Computed values

DFT-LDA predicts that Hf3NbO8 (Pm-3m, No. 221) (remark: doubtful) has a density of states within about 0.4 eV of the Fermi energy of 0.325 states/eV per atom.
r²SCAN predicts that CaMn4O8 (R-3m, No. 166) ((0001) plane strained biaxially by +1%) has a density of states within about 0.4 eV of the Fermi energy of 0.260 states/eV per atom, a spin polarisation in the vicinity of the Fermi level of -92.59 % and a largest atomic spin magnetic moment of 2.451 μB.
DFT-LDA gives TaNb5N6 (Cm) a density of states within about 0.4 eV of the Fermi energy of 0.211 states/eV per atom.
GGA-PBE gives RuMo3Si8 (Cmmm) (on the lattice of RuCo3Si8) a density of states within about 0.4 eV of the Fermi energy of 0.555 states/eV per atom.